With DFT-r2SCAN, we obtain for CoNi₂Ga₃Ge(0001) (R3̄m) a surface energy of 0.70 J/m2.
With DFT-r2SCAN, we obtain for Ca₄Nb₂O₉ (P3̄c1) a density of 4.04 g/cm³, an energy above competing phases of 11 meV/atom and a cohesive energy of 6.35 eV/atom.